LDA (VWN) gives a 2D sheet of NbOSe (space group P6_3mc) (1L) a density of electronic states g(E) within roughly 0.2 eV on either side of the Fermi level of 1.216 states/eV per atom.
LDA gives a sheet of NbMo2S3Se3 (space group Cm) (2 layers) a density of electronic states g(E) within roughly 0.2 eV on either side of the Fermi level of 0.433 states/eV per atom.
PW91 gives NbWS4 (space group Pm) a density of electronic states g(E) within roughly 0.2 eV on either side of the Fermi level of 0.443 states/eV per atom.
r²SCAN gives a (11-20) slab of PdAu (t_film ≈ 7 Å, surface ∥ parent {110}_cubic, outermost Pd → Pt) (remark: doubtful) a density of electronic states g(E) within roughly 0.2 eV on either side of the Fermi level of 0.823 states/eV per atom.
PBE predicts that a (001) slab of NiCu4 (t_film ≈ 11 Å, surface ∥ parent {311}_cubic, outermost Cu → Ag) has a density of electronic states g(E) within roughly 0.2 eV on either side of the Fermi level of 0.485 states/eV per atom.
PBE gives LaScH4 (space group R-3m) a density of electronic states g(E) within roughly 0.2 eV on either side of the Fermi level of 0.322 states/eV per atom.
LDA gives a (110) slab of TiAl (t_film ≈ 8 Å, surface ∥ parent {100}_cubic, outermost Al → Hg) a density of electronic states g(E) within roughly 0.2 eV on either side of the Fermi level of 1.211 states/eV per atom and a largest atomic spin magnetic moment of 0.000 Bohr magnetons.
PBE+D4 predicts that the (110) surface of BaCuInH6 (space group F-43m) (10.8 Å film) has a density of electronic states g(E) within roughly 0.2 eV on either side of the Fermi level of 0.168 states/eV per atom.
PBEsol gives the (110) surface of TiCo (space group Pm-3m) (6.2 Å film) a density of electronic states g(E) within roughly 0.2 eV on either side of the Fermi level of 0.747 states/eV per atom and a largest atomic spin magnetic moment of 0.201 Bohr magnetons.
PBEsol predicts that a (110) slab of NaBi (t_film ≈ 12 Å, surface ∥ parent {100}_cubic, outermost Na → Ag) (remark: doubtful) has a density of electronic states g(E) within roughly 0.2 eV on either side of the Fermi level of 0.569 states/eV per atom.
r²SCAN gives a (111)-oriented surface of YB6 (space group Pm-3m) (film 9.3 angstroms in thickness) a density of electronic states g(E) within roughly 0.2 eV on either side of the Fermi level of 0.073 states/eV per atom.
revPBE predicts that WMoN (space group Imma) has a density of electronic states g(E) within roughly 0.2 eV on either side of the Fermi level of 0.503 states/eV per atom.
PBE+D3(BJ) predicts that CdI2-type PtSe2 has a density of electronic states g(E) within roughly 0.2 eV on either side of the Fermi level of 0.249 states/eV per atom.
WC predicts that a (110) slab of PtAl2 (roughly 8 angstroms thick) has a density of electronic states g(E) within roughly 0.2 eV on either side of the Fermi level of 0.436 states/eV per atom.
vdW-DF-C09 gives a (001)-oriented surface of CrB-type NbB (space group Cmcm) (film 4.7 angstroms in thickness) a density of electronic states g(E) within roughly 0.2 eV on either side of the Fermi level of 0.377 states/eV per atom.
PBEsol gives a (100)-oriented surface of Ba4Sr (space group I4/m) (film 10.8 angstroms in thickness) a density of electronic states g(E) within roughly 0.2 eV on either side of the Fermi level of 1.353 states/eV per atom.
MS2 gives a sheet of B2CTe (space group P3m1) (1 layer) a density of electronic states g(E) within roughly 0.2 eV on either side of the Fermi level of 0.249 states/eV per atom.
PBEsol predicts that a (010)-oriented surface of Al2InGaTe3Se (space group Immm) (film 8.8 angstroms in thickness) has a density of electronic states g(E) within roughly 0.2 eV on either side of the Fermi level of 0.419 states/eV per atom.
WC gives a (11-20) slab of YGa2 (roughly 13 angstroms thick) a density of electronic states g(E) within roughly 0.2 eV on either side of the Fermi level of 0.638 states/eV per atom.
PBEsol gives a (010)-oriented surface of Hf3Zr2N5 (space group Immm) (film 9.0 angstroms in thickness) a density of electronic states g(E) within roughly 0.2 eV on either side of the Fermi level of 0.462 states/eV per atom.
AM05 gives a (100)-oriented surface of WP2 (space group C2/m) (film 7.4 angstroms in thickness) a density of electronic states g(E) within roughly 0.2 eV on either side of the Fermi level of 0.495 states/eV per atom.
WC predicts that a (100)-oriented surface of WTiO4 (space group I-4m2) (film 3.9 angstroms in thickness) has a density of electronic states g(E) within roughly 0.2 eV on either side of the Fermi level of 0.507 states/eV per atom.
r²SCAN predicts that a (100)-oriented surface of CrB-type CaSi (film 6.7 angstroms in thickness) has a density of electronic states g(E) within roughly 0.2 eV on either side of the Fermi level of 0.738 states/eV per atom.
optB88-vdW predicts that ZrTiSi2 (space group Pmn2_1) has a density of electronic states g(E) within roughly 0.2 eV on either side of the Fermi level of 0.309 states/eV per atom.
PBEsol gives the (001) surface of HfNb2CN2 (space group Immm) (9.4 Å film) a density of electronic states g(E) within roughly 0.2 eV on either side of the Fermi level of 0.366 states/eV per atom.
r2SCAN+SOC gives ZnSnAsSb (space group R3m) (remark: doubtful) a density of electronic states g(E) within roughly 0.2 eV on either side of the Fermi level of 0.025 states/eV per atom.
PBE+U predicts that a (100)-oriented surface of tetragonal rutile VO2 (film 11.5 angstroms in thickness) (remark: doubtful: the cells may be in different spin or electronic states, so their differences needn't come from the stated change) has a density of electronic states g(E) within roughly 0.2 eV on either side of the Fermi level of 0.196 states/eV per atom.
LDA gives a (0001)-oriented surface of Sc3Al (space group P6_3/mmc) (film 5.0 angstroms in thickness) a density of electronic states g(E) within roughly 0.2 eV on either side of the Fermi level of 1.846 states/eV per atom.
PBEsol predicts that a (11-20)-oriented surface of CdCuS2 (space group P3m1) (film 5.7 angstroms in thickness) has a density of electronic states g(E) within roughly 0.2 eV on either side of the Fermi level of 0.825 states/eV per atom.
AM05 gives a (10-10)-oriented surface of Li2RhPtGa4 (space group R-3m) (film 6.3 angstroms in thickness) a density of electronic states g(E) within roughly 0.2 eV on either side of the Fermi level of 0.457 states/eV per atom.
MS2 gives rock-salt ScSe (space group Fm-3m) a density of electronic states g(E) within roughly 0.2 eV on either side of the Fermi level of 0.589 states/eV per atom and an avg. Fermi velocity vF of 6.808 10⁵ m/s.
LDA gives a (100)-oriented surface of TiWGe2Si2 (space group C2) (film 6.2 angstroms in thickness) a density of electronic states g(E) within roughly 0.2 eV on either side of the Fermi level of 0.711 states/eV per atom.